Relaxed structures from a DFT study of interstitial C at the Si core of the Frank partial of vacancy type in SiC (P63mc)

They can include metastable forms and reference structures, such as a clean host or a free molecule. Learned potentials proposed many of the starting structures, and made any amorphous part.

The defect in the perfect supercell (C385Si384, charge -2), relaxed in r2SCAN:
769
Lattice="15.992 -20.1532 0 15.992 20.1532 0 0 0 12.3107" pbc="T T T"
C 15.995 -18.284 0.011
Si 17.769 -17.673 0.011
C 17.772 -15.753 0.006
Si 15.994 -15.135 0.008
C 10.66 -13.228 0.002
C 15.993 -13.235 0.004
C 21.327 -13.225 -0.001
Si 14.217 -12.605 0.003
Si 19.546 -12.603 0.002
C 8.884 -10.702 0.001
C 14.216 -10.705 0.002
C 19.547 -10.704 0.002
Si 10.662 -10.08 0.002
Si 15.993 -10.084 0.002
Si 21.323 -10.08 0.001
C 10.663 -8.191 0.001
C 15.993 -8.192 0.002
C 21.322 -8.191 0.001
Si 7.108 -7.556 0
Si 12.439 -7.56 0.001
Si 17.769 -7.562 0.001
Si 23.1 -7.558 0.001
C 7.114 -5.665 -0.001
C 12.442 -5.665 0.001
C 17.769 -5.666 0.001
C 23.097 -5.664 0
Si 5.333 -5.032 0.003
Si 10.664 -5.04 0
Si 15.993 -5.042 0.001
Si 21.322 -5.041 0.001
Si 26.656 -5.033 0
C 5.34 -3.153 -0.001
C 10.67 -3.152 -0.001
C 15.993 -3.153 0.001
C 21.318 -3.152 0.001
C 26.647 -3.148 -0.001
Si 3.543 -2.494 0.021
Si 14.217 -2.521 0
Si 19.544 -2.521 0.001
Si 24.875 -2.518 0
C 14.219 -0.626 0
C 19.54 -0.626 0.001
Si 15.993 -0.001 0.001
Si 21.317 -0.001 0.001
C 10.672 1.889 -0.001
C 15.994 1.888 0.001
C 21.318 1.888 0.001
C 26.645 1.888 0
Si 12.444 2.52 0
Si 17.769 2.52 0.001
Si 23.097 2.518 0.001
Si 28.433 2.507 0.002
C 7.121 4.421 -0.001
C 12.444 4.415 0
C 17.769 4.414 0.001
C 23.096 4.414 0.002
C 28.427 4.41 0.004
Si 5.338 5.038 -0.001
Si 10.666 5.039 0
Si 15.994 5.04 0.001
Si 21.322 5.039 0.001
Si 26.655 5.033 0.003
C 10.664 6.927 0.001
C 15.993 6.927 0.001
C 21.322 6.927 0.001
Si 8.886 7.559 0
Si 14.216 7.561 0.001
Si 19.546 7.56 0.001
Si 24.877 7.556 0.002
C 8.886 9.453 0.001
C 14.216 9.452 0
C 19.546 9.452 0
Si 10.663 10.079 0.001
Si 15.993 10.082 0.001
Si 21.322 10.078 0
C 10.661 11.966 0
C 15.992 11.965 0
Si 12.441 12.603 0.001
Si 17.769 12.606 0.002
C 12.438 14.494 0.001
C 17.77 14.491 0.004
C 1.429 -0.749 0.98
Si 15.107 -17.669 1.544
C 15.102 -15.752 1.545
Si 13.33 -15.128 1.542
Si 18.659 -15.129 1.54
C 13.326 -13.231 1.542
C 18.66 -13.232 1.541
Si 11.551 -12.6 1.541
Si 16.881 -12.605 1.542
C 11.55 -10.703 1.54
C 16.881 -10.705 1.541
C 22.212 -10.701 1.54
Si 7.996 -10.077 1.54
Si 13.327 -10.082 1.54
Si 18.657 -10.083 1.54
C 7.997 -8.19 1.54
C 13.328 -8.191 1.54
C 18.657 -8.192 1.54
C 23.988 -8.189 1.539
Si 9.773 -7.558 1.54
Si 15.104 -7.561 1.54
Si 20.434 -7.56 1.54
Si 25.766 -7.554 1.539
C 9.778 -5.664 1.539
C 15.105 -5.666 1.54
C 20.433 -5.665 1.539
C 25.763 -5.662 1.539
Si 7.998 -5.038 1.538
Si 13.329 -5.041 1.54
Si 18.657 -5.042 1.54
Si 23.989 -5.038 1.539
C 8.008 -3.151 1.538
C 13.331 -3.152 1.539
C 18.656 -3.153 1.539
C 23.982 -3.151 1.538
C 29.32 -3.137 1.539
Si 6.224 -2.519 1.534
Si 11.554 -2.521 1.539
Si 16.881 -2.521 1.539
Si 22.209 -2.52 1.539
Si 27.547 -2.51 1.538
C 6.254 -0.621 1.536
C 11.559 -0.625 1.539
C 16.88 -0.626 1.539
C 22.201 -0.625 1.539
C 27.521 -0.62 1.535
Si 2.886 0.036 1.466
Si 8.016 -0.001 1.539
Si 13.331 -0.001 1.539
Si 18.655 -0.001 1.539
Si 23.98 -0.002 1.538
Si 29.33 -0.017 1.527
C 8.013 1.891 1.539
C 13.332 1.888 1.539
C 18.656 1.888 1.539
C 23.981 1.888 1.539
C 29.313 1.882 1.541
Si 4.47 2.536 1.542
Si 9.782 2.52 1.539
Si 15.106 2.52 1.539
Si 20.433 2.519 1.54
Si 25.764 2.515 1.539
C 4.46 4.428 1.54
C 9.781 4.416 1.54
C 15.106 4.414 1.54
C 20.433 4.414 1.54
C 25.761 4.413 1.541
Si 8.002 5.04 1.54
Si 13.33 5.039 1.539
Si 18.658 5.039 1.54
Si 23.988 5.037 1.54
C 8 6.929 1.54
C 13.328 6.926 1.539
C 18.657 6.926 1.54
C 23.987 6.926 1.54
Si 6.221 7.556 1.54
Si 11.551 7.56 1.54
Si 16.881 7.56 1.539
Si 22.211 7.559 1.54
C 11.55 9.453 1.539
C 16.881 9.451 1.539
C 22.211 9.452 1.54
Si 7.997 10.077 1.54
Si 13.328 10.081 1.539
Si 18.657 10.08 1.539
C 13.326 11.965 1.539
C 18.659 11.962 1.539
Si 15.105 12.605 1.54
Si 20.437 12.597 1.539
C 15.104 14.49 1.541
C 20.445 14.478 1.539
Si 13.335 15.132 1.54
Si 18.664 15.12 1.548
Si 16.848 17.698 1.476
C 2.679 -3.18 1.558
C 2.711 1.916 1.55
C 16.107 19.407 1.703
C 15.975 -18.237 3.117
Si 17.77 -17.654 3.083
C 17.769 -15.746 3.08
Si 15.989 -15.128 3.081
C 10.659 -13.227 3.08
C 15.992 -13.231 3.081
C 21.327 -13.224 3.081
Si 14.215 -12.602 3.08
Si 19.546 -12.602 3.079
C 8.884 -10.701 3.079
C 14.215 -10.703 3.079
C 19.547 -10.704 3.079
Si 10.661 -10.078 3.079
Si 15.993 -10.083 3.079
Si 21.323 -10.08 3.079
C 10.663 -8.19 3.079
C 15.993 -8.192 3.079
C 21.322 -8.191 3.079
Si 7.107 -7.555 3.078
Si 12.439 -7.56 3.079
Si 17.769 -7.561 3.079
Si 23.1 -7.558 3.078
C 7.113 -5.663 3.079
C 12.442 -5.665 3.079
C 17.769 -5.666 3.078
C 23.097 -5.664 3.077
Si 5.332 -5.034 3.074
Si 10.664 -5.04 3.078
Si 15.993 -5.042 3.078
Si 21.322 -5.041 3.078
Si 26.656 -5.034 3.077
C 10.669 -3.152 3.078
C 15.993 -3.153 3.078
C 21.318 -3.152 3.077
C 5.344 -3.149 3.078
C 26.647 -3.148 3.077
Si 3.552 -2.52 3.065
Si 8.89 -2.52 3.077
Si 14.217 -2.521 3.078
Si 19.544 -2.521 3.078
Si 24.874 -2.518 3.077
C 3.606 -0.619 3.086
C 8.903 -0.624 3.08
C 14.219 -0.626 3.078
C 19.54 -0.626 3.078
C 24.859 -0.624 3.078
Si 5.363 -0.002 3.085
Si 10.671 -0.001 3.079
Si 15.993 -0.001 3.078
Si 21.317 -0.001 3.077
Si 26.642 -0.005 3.077
C 5.353 1.893 3.081
C 10.672 1.889 3.079
C 15.994 1.888 3.078
C 21.318 1.888 3.078
C 26.644 1.888 3.08
Si 7.12 2.519 3.079
Si 12.444 2.52 3.079
Si 17.769 2.52 3.078
Si 23.097 2.519 3.078
Si 28.429 2.51 3.08
C 7.117 4.417 3.079
C 12.444 4.414 3.079
C 17.77 4.414 3.078
C 23.096 4.414 3.079
C 28.426 4.413 3.082
Si 5.337 5.039 3.08
Si 10.666 5.039 3.079
Si 15.994 5.039 3.078
Si 21.322 5.039 3.079
Si 26.653 5.034 3.079
C 10.664 6.927 3.079
C 15.993 6.926 3.078
C 21.322 6.927 3.079
Si 8.886 7.559 3.079
Si 14.216 7.56 3.078
Si 19.546 7.56 3.079
Si 24.876 7.557 3.079
C 8.886 9.453 3.079
C 14.215 9.451 3.078
C 19.546 9.452 3.079
Si 10.663 10.079 3.078
Si 15.992 10.08 3.078
Si 21.322 10.078 3.079
C 10.661 11.965 3.078
C 15.991 11.961 3.079
C 21.325 11.962 3.08
Si 12.44 12.602 3.077
Si 17.769 12.6 3.079
C 12.436 14.492 3.076
C 17.771 14.48 3.082
Si 15.996 15.122 3.086
C 16.002 16.978 3.088
Si 14.235 17.661 3.075
C 30.044 -0.613 3.171
Si 31.802 0.037 3.213
Si 15.088 -17.616 4.637
C 15.092 -15.724 4.63
Si 13.319 -15.114 4.622
Si 18.655 -15.125 4.617
C 13.322 -13.223 4.62
C 18.658 -13.23 4.619
Si 11.548 -12.596 4.618
Si 16.88 -12.602 4.619
C 11.549 -10.7 4.618
C 16.881 -10.704 4.618
C 22.212 -10.701 4.619
Si 7.995 -10.076 4.618
Si 13.327 -10.08 4.618
Si 18.658 -10.082 4.618
C 7.997 -8.188 4.618
C 13.328 -8.19 4.618
C 18.657 -8.192 4.618
C 23.987 -8.189 4.617
Si 9.773 -7.557 4.617
Si 15.104 -7.561 4.618
Si 20.434 -7.56 4.617
Si 25.765 -7.556 4.616
C 9.777 -5.663 4.617
C 15.106 -5.665 4.617
C 20.433 -5.665 4.617
C 25.761 -5.663 4.615
Si 7.998 -5.037 4.617
Si 13.329 -5.041 4.617
Si 18.657 -5.042 4.617
Si 23.987 -5.039 4.616
C 8.006 -3.151 4.618
C 13.331 -3.152 4.617
C 18.655 -3.153 4.616
C 23.98 -3.151 4.616
C 29.309 -3.154 4.615
C 2.669 -3.141 4.619
Si 6.224 -2.518 4.615
Si 11.554 -2.52 4.617
Si 16.881 -2.521 4.617
Si 22.207 -2.52 4.616
Si 27.536 -2.518 4.62
C 0.876 -0.618 4.63
C 6.248 -0.624 4.623
C 11.56 -0.625 4.617
C 16.88 -0.626 4.616
C 22.198 -0.625 4.616
C 27.471 -0.624 4.646
Si 2.657 -0.004 4.595
Si 8.011 -0.002 4.62
Si 13.332 -0.001 4.617
Si 18.655 -0.001 4.616
Si 23.976 -0.002 4.617
C 2.669 1.887 4.621
C 8.01 1.889 4.619
C 13.333 1.888 4.617
C 18.656 1.888 4.617
C 23.979 1.889 4.617
C 29.294 1.902 4.636
Si 4.444 2.512 4.615
Si 9.78 2.519 4.618
Si 15.107 2.52 4.617
Si 20.432 2.52 4.617
Si 25.759 2.518 4.618
C 4.445 4.413 4.617
C 9.78 4.415 4.618
C 15.106 4.414 4.617
C 20.433 4.414 4.617
C 25.76 4.415 4.619
Si 8 5.037 4.618
Si 13.33 5.039 4.617
Si 18.658 5.039 4.617
Si 23.986 5.038 4.618
C 7.999 6.927 4.618
C 13.329 6.926 4.617
C 18.657 6.927 4.617
C 23.986 6.927 4.618
Si 6.22 7.556 4.619
Si 11.551 7.559 4.617
Si 16.881 7.56 4.617
Si 22.21 7.559 4.618
C 11.55 9.451 4.617
C 16.881 9.451 4.617
C 22.211 9.452 4.618
Si 7.997 10.076 4.618
Si 13.327 10.078 4.616
Si 18.657 10.08 4.618
C 13.324 11.961 4.616
C 18.658 11.963 4.619
Si 15.102 12.598 4.618
Si 20.433 12.602 4.616
C 15.096 14.479 4.621
C 20.436 14.494 4.616
Si 13.326 15.121 4.617
Si 18.653 15.126 4.613
Si 16.87 17.634 4.6
Si 29.231 0.007 4.664
C 3.555 -0.621 6.144
Si 5.332 -0.004 6.15
Si 14.205 17.635 6.15
C 15.981 -18.259 6.164
Si 17.763 -17.643 6.157
C 17.766 -15.741 6.158
Si 15.988 -15.116 6.163
C 10.657 -13.223 6.158
C 15.992 -13.224 6.16
C 21.324 -13.229 6.157
Si 14.214 -12.598 6.158
Si 19.545 -12.602 6.158
C 8.883 -10.699 6.157
C 14.215 -10.701 6.157
C 19.546 -10.704 6.157
Si 10.661 -10.077 6.157
Si 15.993 -10.082 6.157
Si 21.322 -10.08 6.157
C 10.662 -8.189 6.157
C 15.993 -8.191 6.157
C 21.321 -8.191 6.156
Si 7.107 -7.554 6.156
Si 12.439 -7.559 6.157
Si 17.77 -7.561 6.156
Si 23.099 -7.559 6.156
C 7.11 -5.661 6.156
C 12.442 -5.664 6.156
C 17.77 -5.666 6.156
C 23.096 -5.665 6.155
Si 5.328 -5.032 6.155
Si 10.664 -5.04 6.156
Si 15.994 -5.042 6.156
Si 21.322 -5.041 6.155
Si 26.65 -5.039 6.156
C 10.669 -3.151 6.156
C 15.994 -3.153 6.156
C 21.317 -3.152 6.155
C 26.639 -3.154 6.156
C 5.335 -3.147 6.155
Si 3.549 -2.514 6.153
Si 8.889 -2.519 6.156
Si 14.218 -2.521 6.155
Si 19.543 -2.521 6.155
Si 24.867 -2.52 6.157
C 8.901 -0.625 6.157
C 14.222 -0.626 6.154
C 19.538 -0.626 6.155
C 24.84 -0.625 6.164
C 30.183 -0.62 6.162
Si 10.671 -0.002 6.156
Si 15.994 -0.001 6.155
Si 21.314 -0.001 6.155
Si 26.612 0 6.169
Si 31.975 -0.002 6.157
C 5.336 1.887 6.156
C 10.671 1.888 6.156
C 15.995 1.888 6.155
C 21.316 1.888 6.155
C 26.633 1.893 6.162
Si 7.11 2.516 6.156
Si 12.444 2.519 6.156
Si 17.77 2.52 6.156
Si 23.094 2.52 6.156
Si 28.414 2.528 6.165
C 7.112 4.413 6.156
C 12.443 4.414 6.156
C 17.77 4.414 6.156
C 23.095 4.415 6.156
C 28.419 4.423 6.163
Si 5.33 5.032 6.156
Si 10.665 5.038 6.156
Si 15.994 5.039 6.156
Si 21.321 5.039 6.156
Si 26.647 5.04 6.159
C 10.664 6.926 6.156
C 15.993 6.926 6.156
C 21.321 6.927 6.157
Si 8.886 7.557 6.157
Si 14.217 7.56 6.156
Si 19.545 7.561 6.156
Si 24.874 7.559 6.157
C 8.885 9.451 6.156
C 14.216 9.452 6.155
C 19.546 9.453 6.157
Si 10.662 10.077 6.156
Si 15.993 10.08 6.156
Si 21.322 10.081 6.156
C 10.659 11.963 6.155
C 15.992 11.962 6.156
C 21.323 11.967 6.156
Si 12.438 12.598 6.155
Si 17.768 12.604 6.155
C 12.431 14.486 6.155
C 17.767 14.494 6.156
Si 15.985 15.122 6.152
C 15.984 17.005 6.152
Si 15.094 -17.635 7.7
C 15.096 -15.735 7.699
Si 13.322 -15.115 7.699
Si 18.654 -15.125 7.698
C 13.325 -13.224 7.697
C 18.658 -13.231 7.697
Si 11.549 -12.596 7.697
Si 16.88 -12.601 7.699
C 11.549 -10.7 7.696
C 16.881 -10.703 7.697
C 22.211 -10.703 7.695
Si 7.995 -10.075 7.696
Si 13.327 -10.08 7.696
Si 18.658 -10.082 7.696
C 7.997 -8.187 7.695
C 13.328 -8.19 7.696
C 18.657 -8.192 7.695
C 23.986 -8.191 7.695
Si 9.773 -7.557 7.695
Si 15.105 -7.561 7.696
Si 20.434 -7.56 7.695
Si 25.764 -7.558 7.694
C 9.776 -5.663 7.695
C 15.106 -5.665 7.695
C 20.433 -5.665 7.695
C 25.758 -5.666 7.694
Si 7.996 -5.036 7.695
Si 13.33 -5.041 7.695
Si 18.658 -5.042 7.695
Si 23.985 -5.04 7.694
C 13.333 -3.153 7.694
C 18.656 -3.152 7.695
C 23.976 -3.153 7.694
C 29.305 -3.153 7.69
C 2.664 -3.145 7.695
C 8.002 -3.149 7.694
Si 6.219 -2.517 7.694
Si 11.556 -2.521 7.694
Si 16.881 -2.521 7.695
Si 22.204 -2.521 7.695
Si 27.532 -2.519 7.692
C 0.881 -0.623 7.669
C 6.229 -0.623 7.688
C 11.566 -0.626 7.691
C 16.88 -0.626 7.694
C 22.189 -0.626 7.695
C 27.514 -0.623 7.692
Si 2.661 -0.008 7.688
Si 8.003 -0.003 7.691
Si 13.335 -0.001 7.693
Si 18.654 -0.001 7.695
Si 23.963 -0.001 7.696
Si 29.299 -0.002 7.692
C 2.663 1.886 7.696
C 8.004 1.888 7.694
C 13.334 1.888 7.694
C 18.655 1.888 7.695
C 23.974 1.89 7.696
C 29.303 1.894 7.696
Si 4.439 2.511 7.696
Si 9.778 2.518 7.694
Si 15.107 2.52 7.694
Si 20.432 2.519 7.695
Si 25.753 2.522 7.697
C 4.443 4.411 7.696
C 9.778 4.414 7.695
C 15.107 4.414 7.695
C 20.433 4.414 7.695
C 25.756 4.418 7.697
Si 7.997 5.035 7.695
Si 13.33 5.039 7.695
Si 18.658 5.039 7.695
Si 23.984 5.039 7.696
C 7.998 6.926 7.695
C 13.329 6.927 7.695
C 18.657 6.927 7.695
C 23.985 6.929 7.696
Si 6.219 7.554 7.696
Si 11.552 7.559 7.695
Si 16.881 7.56 7.695
Si 22.209 7.56 7.696
C 11.55 9.452 7.695
C 16.881 9.452 7.695
C 22.21 9.454 7.695
Si 7.996 10.075 7.695
Si 13.328 10.079 7.694
Si 18.657 10.082 7.695
C 13.325 11.962 7.694
C 18.657 11.968 7.695
Si 15.103 12.6 7.693
Si 20.433 12.603 7.695
C 15.099 14.488 7.692
C 20.434 14.495 7.695
Si 13.322 15.117 7.692
Si 18.652 15.125 7.696
Si 16.869 17.637 7.689
C 15.98 -18.264 9.228
Si 17.763 -17.649 9.242
C 17.768 -15.746 9.237
Si 15.989 -15.127 9.241
C 10.659 -13.225 9.235
C 15.992 -13.231 9.238
C 21.325 -13.23 9.235
Si 14.216 -12.601 9.237
Si 19.545 -12.603 9.236
C 8.884 -10.7 9.234
C 14.216 -10.703 9.235
C 19.546 -10.705 9.235
Si 10.662 -10.078 9.235
Si 15.993 -10.083 9.236
Si 21.323 -10.081 9.234
C 10.663 -8.19 9.234
C 15.993 -8.192 9.235
C 21.322 -8.191 9.234
Si 7.106 -7.554 9.234
Si 12.439 -7.56 9.234
Si 17.769 -7.561 9.234
Si 23.099 -7.559 9.234
C 7.11 -5.661 9.234
C 12.442 -5.665 9.233
C 17.769 -5.666 9.234
C 23.096 -5.665 9.234
Si 5.328 -5.031 9.236
Si 10.664 -5.04 9.233
Si 15.994 -5.042 9.234
Si 21.322 -5.041 9.234
Si 26.651 -5.038 9.231
C 10.67 -3.152 9.232
C 15.994 -3.153 9.233
C 21.317 -3.152 9.234
C 26.638 -3.153 9.229
C 5.334 -3.146 9.234
Si 3.547 -2.509 9.24
Si 8.892 -2.519 9.231
Si 14.218 -2.521 9.233
Si 19.543 -2.521 9.234
Si 24.868 -2.519 9.231
C 3.557 -0.62 9.224
C 8.913 -0.625 9.22
C 14.221 -0.626 9.233
C 19.537 -0.626 9.235
C 24.847 -0.625 9.226
C 30.179 -0.624 9.21
Si 5.333 -0.006 9.229
Si 10.677 -0.001 9.227
Si 15.994 -0.001 9.233
Si 21.313 -0.001 9.235
Si 26.625 -0.001 9.226
Si 31.964 -0.007 9.194
C 5.337 1.887 9.233
C 10.673 1.889 9.231
C 15.995 1.888 9.233
C 21.316 1.888 9.235
C 26.638 1.892 9.231
Si 7.111 2.516 9.233
Si 12.445 2.52 9.232
Si 17.77 2.52 9.234
Si 23.094 2.52 9.235
Si 28.422 2.52 9.234
C 7.112 4.413 9.234
C 12.444 4.415 9.233
C 17.77 4.414 9.234
C 23.095 4.415 9.235
C 28.423 4.418 9.235
Si 5.33 5.031 9.236
Si 10.666 5.039 9.232
Si 15.994 5.04 9.234
Si 21.321 5.039 9.235
Si 26.65 5.037 9.236
C 10.664 6.927 9.233
C 15.993 6.927 9.234
C 21.321 6.927 9.234
Si 8.886 7.558 9.233
Si 14.216 7.56 9.234
Si 19.545 7.561 9.234
Si 24.876 7.558 9.235
C 8.885 9.452 9.233
C 14.216 9.452 9.233
C 19.546 9.454 9.234
Si 10.662 10.078 9.233
Si 15.993 10.081 9.233
Si 21.322 10.081 9.234
C 10.659 11.963 9.233
C 15.992 11.964 9.232
C 21.323 11.967 9.234
Si 12.438 12.598 9.233
Si 17.768 12.606 9.236
C 12.431 14.487 9.231
C 17.768 14.496 9.236
Si 15.986 15.123 9.232
C 15.984 17 9.222
Si 14.207 17.635 9.229
C 0.849 -0.624 10.676
C 6.284 -0.624 10.736
C 27.491 -0.624 10.749
Si 29.272 -0.005 10.737
Si 15.105 -17.659 10.786
C 15.102 -15.75 10.779
Si 13.328 -15.126 10.777
Si 18.655 -15.13 10.78
C 13.326 -13.231 10.775
C 18.658 -13.233 10.775
Si 11.551 -12.6 10.774
Si 16.881 -12.605 10.777
C 11.55 -10.703 10.773
C 16.881 -10.706 10.774
C 22.212 -10.701 10.772
Si 7.996 -10.076 10.773
Si 13.328 -10.082 10.774
Si 18.657 -10.083 10.774
C 7.998 -8.189 10.772
C 13.328 -8.191 10.773
C 18.657 -8.192 10.773
C 23.987 -8.189 10.772
Si 9.774 -7.558 10.773
Si 15.104 -7.561 10.773
Si 20.434 -7.561 10.773
Si 25.766 -7.555 10.772
C 9.778 -5.665 10.772
C 15.106 -5.666 10.773
C 20.433 -5.665 10.773
C 25.762 -5.663 10.772
Si 7.999 -5.038 10.773
Si 13.329 -5.041 10.773
Si 18.657 -5.042 10.773
Si 23.988 -5.039 10.772
C 8.008 -3.152 10.77
C 13.332 -3.152 10.772
C 18.655 -3.153 10.773
C 23.98 -3.151 10.772
C 29.302 -3.154 10.762
C 2.664 -3.136 10.779
Si 6.226 -2.518 10.773
Si 11.555 -2.52 10.771
Si 16.881 -2.521 10.773
Si 22.208 -2.52 10.772
Si 27.535 -2.517 10.765
C 11.561 -0.625 10.77
C 16.879 -0.626 10.773
C 22.199 -0.625 10.772
Si 2.646 -0.02 10.789
Si 8.031 -0.001 10.754
Si 13.332 -0.001 10.771
Si 18.654 -0.001 10.773
Si 23.977 -0.002 10.772
C 2.668 1.879 10.776
C 8.015 1.891 10.768
C 13.333 1.888 10.771
C 18.655 1.888 10.773
C 23.979 1.889 10.773
C 29.303 1.891 10.763
Si 4.443 2.507 10.777
Si 9.783 2.521 10.769
Si 15.107 2.52 10.772
Si 20.432 2.52 10.773
Si 25.761 2.517 10.774
C 4.446 4.41 10.775
C 9.781 4.416 10.771
C 15.107 4.414 10.772
C 20.432 4.414 10.773
C 25.76 4.415 10.774
Si 8.002 5.039 10.771
Si 13.33 5.039 10.772
Si 18.657 5.04 10.773
Si 23.987 5.037 10.774
C 8 6.928 10.771
C 13.329 6.927 10.772
C 18.657 6.927 10.773
C 23.986 6.927 10.773
Si 6.221 7.556 10.772
Si 11.551 7.559 10.772
Si 16.881 7.561 10.773
Si 22.211 7.559 10.773
C 11.55 9.452 10.772
C 16.881 9.453 10.773
C 22.211 9.452 10.772
Si 7.997 10.076 10.772
Si 13.327 10.08 10.773
Si 18.657 10.082 10.773
C 13.325 11.963 10.772
C 18.657 11.966 10.773
Si 15.103 12.601 10.771
Si 20.432 12.604 10.774
C 15.098 14.483 10.767
C 20.435 14.494 10.774
Si 13.325 15.122 10.769
Si 18.652 15.134 10.781
Si 16.869 17.657 10.773
C 3.721 -0.614 12.23
C 30.116 -0.623 12.227
Si 8.891 -2.52 12.309
C 8.904 -0.624 12.306
C 24.859 -0.624 12.309
Si 5.421 0.006 12.269
Si 10.672 -0.001 12.309
Si 26.643 -0.005 12.307
C 5.363 1.9 12.308
Si 7.125 2.526 12.308
C 21.325 11.962 12.309
Si 15.987 15.128 12.305
C 15.968 16.983 12.275
Si 14.215 17.66 12.302
Si 15.983 20.11 12.309
